r2SCAN+rVV10 predicts that a single Ti adatom on Si(111), with one F on each top Si atom (remark: the adatom is metastable, as it's lower once it enters or rearranges the surface; an idealized termination) has a distance to the closest F atom at the energetically most favorable site of 2.12 Å, a z_ad − z_top(clean) at the lowest-energy site of 0.32 Å and an abs(m_s) of the adatom from Hirshfeld partitioning, lowest-energy adsorption site of 2.21 Bohr magnetons.